Calculated properties

Ag2Au3Bi intermetallic (R32) / PET-OMat-S (machine-learned potential) / Hill shear modulus 20.74 GPa / isotropic Young's modulus in the Voigt–Reuss–Hill (VRH) scheme 57.90 GPa / c11 104.5 GPa / c12 75.63 GPa / c13 88.03 GPa / c33 143.6 GPa
GaInNSb (R3m), (11-20) surface plane, 3.9 Å film / DFT-PBE / VBM depth below vacuum 4.91 eV
GeSi2Sn3 (P3m1), neutral interstitial O atom, 24-atom cell / PBE+D3 / calculated energy gap between occupied and unoccupied states 0.151 eV
anatase-type zirconia (I4_1/amd), (001) surface plane, 5.4 Å film / DFT-PBEsol / electron affinity 2.47 eV; vs measured: ZrO2 (phase not stated): electron affinity = 2.5 eV
ordered In0.5Al0.5As0.5Sb0.5 (R3m), (11-20) surface plane, 7.8 Å film / DFT-r2SCAN / calculated electronic band gap 0.00 eV
scandium gallium oxide (ScGaO3) (Cm), neutral missing Sc atom (6-fold site), 30-atom cell / DFT-PBE / average nearest-neighbor outward relaxation at the defect site 0.231 Å / largest host-atom relaxation distance 0.450 Å
TlSe-type thallium indium ditelluride, (101) surface plane, 5.4 Å film / DFT (LDA) / calculated direct gap Eg,dir 0.854 eV
ordered Hf0.5Zr0.5GeO4 (P422), neutral missing O atom, 24-atom cell, from the pure elements / DFT-PBEsol / ΔEf 4.17 eV
Ge2Si4Ta3 (C2), neutral Ge-on-Ta antisite (10-fold site), 27-atom cell / DFT-PBE / electronic density of states near the Fermi level (within about 0.4 eV) 0.326 states/eV per atom
ordered Hf0.75Zr0.25O2 (Pmm2), substitutional Si on the Hf site (site 2 of 2), 1 in 6 / DFT-PBE / cell length a 3.518 Å / b-axis lattice constant 7.224 Å / c 5.260 Å / mean dopant–neighbour distance over the 4 closest atoms 1.693 Å / relative change in mean atomic volume -1.461 %
niobium gallium carbide MAX phase / DFT-PBEsol / electronic density of states near the Fermi level (within about 0.4 eV) 0.417 states/eV per atom
CNNbTa (R3m), (11-20) surface plane, 6.3 Å film / DFT-PBE / electronic density of states near the Fermi level (within about 0.2 eV) 0.555 states/eV per atom
ordered GaSe0.5S0.5 (C2/m) / rev-vdW-DF2 / hole effective mass (harmonic mean over directions) 0.274 mₑ
cobalt carbide (Co4C) (Pm-3m) / DFT (LDA) / magnetic moment per atom 0.86 μ_B/atom
ordered W0.5Mo0.5OS (P-6m2), substitutional F on the S site, 1 in 8 / PBE+D3(BJ) / cell length a 2.952 Å / c 11.11 Å / mean dopant–neighbour distance over the 3 closest atoms 2.229 Å / relative change in mean atomic volume -2.516 %
aluminum gallium nitride (Al5GaN6) (P31m), (10-10) surface plane, 14.1 Å film / DFT (LDA) / electron affinity 3.06 eV